Calculated properties

Crystal & Case & Method & Remark & Removal energy of the most easily removed site found, with surface species providing any ligands [eV] \\
\hline
reconstructed α-cristobalite SiO$_2$(101) bearing NH$_2$, after adsorption of 4.9 HF/nm² & removal of one surface atom as H2O(g), periodic surface cell, 1.63 nm² in area & r2SCAN+rVV10 & not checked against measurements; an upper bound; the surface is metastable, as it has a lower form & 4.17 \\